DFT results

We ran r2SCAN+U on EuMg(CO3)2 in R-3, #148 and found that its average on-site plus induced spin moment μs per Eu is 7 Bohr magnetons.
When K4Ce3HfSe8 in R-3m is calculated with r2SCAN+rVV10, the Ce 5d partial density of states at the Fermi level per eV per Ce atom is 0.48, the Ce 4f partial density of states at the Fermi level per eV per Ce atom is 0.95, the Hf 5d partial density of states at the Fermi level per eV per Hf atom is 2.13 and the Se 4p partial density of states at the Fermi level per eV per Se atom is 0.052.
We ran DFT-r2SCAN on Sr2Pt4AlSi3 in P-4m2, #115 and found that its minimum Pt–Si interatomic distance is 2.47 Å, its minimum Pt–Al interatomic distance is 2.52 Å and its minimum Sr–Pt interatomic distance is 3.27 Å.
When Gd2(CN2)NCl in Cmmm, #65 is calculated with DFT-r2SCAN, the largest sphere-integrated spin magnetic moment is 6.84 Bohr magnetons.
When Y2MgGeC in P4/mmm, #123 is calculated with DFT-r2SCAN, the wavelength of the dip in R(λ) is 400 nm and the dip reflectivity R_dip is 42 %.
We ran r2SCAN+rVV10 on IrTe2Cl in R3m, #160 and found that its VB1–VB2 splitting is 0.00 eV.
We ran r2SCAN+U+rVV10 shifted to the HSE06 gap on NaMnPuBr6 in P-31c, #163 and found that its long-wavelength limit of the optical refractive index n∞ is 1.79, its ε∞ is 3.20, its 589 nm refractive index is 1.82, its long-wavelength Δn is 0.037, its optical anisotropy Δn (589 nm) is 0.041 and its Abbe number is 39.
When C18H12BrNO3 in P1, #1 is calculated with r2SCAN+rVV10, the n-type DOS effective mass is 19 m0, the conduction-band effective DOS at room temperature is 2e+21 cm⁻³, the CB1–CB2 separation is 0.04 eV, the effective mass of holes is 20 m0, the density of states effective mass of holes is 8.5 m0 and the Nv at room temperature is 6.2e+20 cm⁻³.